First-principles data

| crystal | symmetry | functional | electron effective mass [electron masses] |
|---|---|---|---|
| Zr(SO4)2 | Pnma | r²SCAN+rVV10, without spin-orbit coupling, over all directions | 1.83 |
| rhombohedral SrBiO3 | #146 | r²SCAN, without spin-orbit coupling, over all directions | 3.69 |